DFT results

Formula; Case; Functional; Remark; Binding energy of S relative to a free S atom (positive if bound), charge state +2 before and after binding [eV]; Energy required to remove the S atom to a free atom, with the Fermi level at the VBM of amorphous InGaZnO4 [eV]; Detachment energy of sulfur as a free atom when the Fermi level lies at midgap of amorphous InGaZnO4 [eV]
V_O + S near the interface of a-SiO2 on a-InGaZnO4 (model 2); 1.7 Å into the amorphous SiO2 from interface 1; HISS; "one site in one model; includes a wider rearrangement of the stack; not checked against measurements"; 3.51; 3.51; 3.51